Computed values

SnZr2HfO8 (space group P-42m, no. 111) was studied in AM05, where its volume equals 11 Å³ per atom.
Within r²SCAN, InPd (space group P213, no. 198) is found to have a volume of 18 Å³ per atom.
Within r²SCAN, BaPb4Te4S (space group Immm) is found to have a volume of 35 Å³ per atom.
Within r²SCAN, CuRbH2 (space group Fd-3m, no. 227) is found to have a volume of 15 Å³ per atom.
Within r²SCAN, Cu2BaSi (space group P63/mmc, no. 194) is found to have a volume of 21 Å³ per atom.
Within r2SCAN+rVV10, BaHOBr (space group Pnma, no. 62) is found to have a volume of 21 Å³ per atom.
Within PBEsol, AlAg2Mn2S6 (space group C2/m, no. 12) is found to have a volume of 19 Å³ per atom.
Within PBEsol, Zr3Hf2N4 (space group P-3m1, no. 164) is found to have a volume of 13 Å³ per atom.